Computed values

According to r2SCAN meta-GGA, TiNiCuZn intermetallic [F-43m] has an electrons per atom (filled shells, Ti 3d) of 3.1, a band centre from the Fermi level (filled shells, Ti 3d) of -2.11 eV, an electrons per atom (filled shells, Ni 3d) of 8.9, a band centre from the Fermi level (filled shells, Ni 3d) of -2.06 eV, an electrons per atom (filled shells, Cu 3d) of 9.7 and a band centre from the Fermi level (filled shells, Cu 3d) of -3.62 eV.